defect chalcopyrite cadmium aluminum selenide / r²SCAN and r²SCAN+rVV10 / refractive indices for light polarised (across c): 2.375 / refractive indices for light polarised (along c): 2.353
Sr2MgBiSb (Cmc21) / r²SCAN and r²SCAN+rVV10 / refractive indices for light polarised (along a): 3.075 / refractive indices for light polarised (along b): 3.017 / refractive indices for light polarised (along c): 3.002
strontium dialuminate (Pmn21, #31) / DFT (r2SCAN) / refractive indices for light polarised (along a): 1.628 / refractive indices for light polarised (along b): 1.637 / refractive indices for light polarised (along c): 1.638 [lab value: SrAl4O7 (C2/c): refractive index 1.64 (at 589 nm, greatest principal value)]
ordered W0.25Mo0.75Se2 (P-6m2, #187) / DFT (r2SCAN) / refractive indices for light polarised (across c): 3.946 / refractive indices for light polarised (along c): 2.579
defect chalcopyrite zinc aluminum selenide / DFT (r2SCAN) / refractive indices for light polarised (across c): 2.373 / refractive indices for light polarised (along c): 2.377
BaHgSnS4 (Ama2, #40) / DFT (r2SCAN) / refractive indices for light polarised (along a): 2.168 / refractive indices for light polarised (along b): 2.279 / refractive indices for light polarised (along c): 2.490
iodargyrite (silver iodide) / r²SCAN and r²SCAN+rVV10 / refractive indices for light polarised (across c): 2.155 / refractive indices for light polarised (along c): 2.172 [lab value: refractive index 2.21 (iodyrite, single crystal, at 589 nm, in the basal plane), refractive index 2.2 (β, single crystal, at 659 nm, along c, 298 K)]
La2Bi2Ti3O12 (Fmm2, #42) / DFT (r2SCAN) / refractive indices for light polarised (along a): 2.408 / refractive indices for light polarised (along b): 2.357 / refractive indices for light polarised (along c): 2.414
Sn4OF6 (P212121, #19) / DFT (r2SCAN) / refractive indices for light polarised (along a): 1.845 / refractive indices for light polarised (along b): 1.847 / refractive indices for light polarised (along c): 1.857
La3Zn3SbSi2O14 (P321) / DFT (r2SCAN) / refractive indices for light polarised (across c): 1.896 / refractive indices for light polarised (along c): 1.887
SrCaMgSi2O7 (P21, #4) / DFT (r2SCAN) / refractive indices for light polarised (along b): 1.647 / refractive indices for light polarised (along c): 1.650 / refractive indices for light polarised (at θ = 89° from z and φ = 0° from x): 1.660
Mg2CdZn2Te5 (I-4m2, #119) / DFT (r2SCAN) / refractive indices for light polarised (across c): 2.557 / refractive indices for light polarised (along c): 2.517
Ca2W3O8 (Cm, #8) / DFT (r2SCAN) / refractive indices for light polarised (at θ = 73° from z and φ = 0° from x): 1.953 / refractive indices for light polarised (at θ = 17° from z and φ = 180° from x): 2.522 / refractive indices for light polarised (along b): 2.634
BaZnOTe (P63mc) / r²SCAN and r²SCAN+rVV10 / refractive indices for light polarised (across c): 2.450 / refractive indices for light polarised (along c): 2.141
δ-gallium selenide / DFT (r2SCAN) / refractive indices for light polarised (across c): 2.719 / refractive indices for light polarised (along c): 2.384 [lab value: GaSe (phase not stated): refractive index 2.814 (at 3390 nm, in the basal plane), refractive index 2.74 (single crystal, at 632.8 nm, along c)]
Ba2InAsS5 (Cmc21) / r²SCAN and r²SCAN+rVV10 / refractive indices for light polarised (along a): 2.833 / refractive indices for light polarised (along b): 2.402 / refractive indices for light polarised (along c): 2.447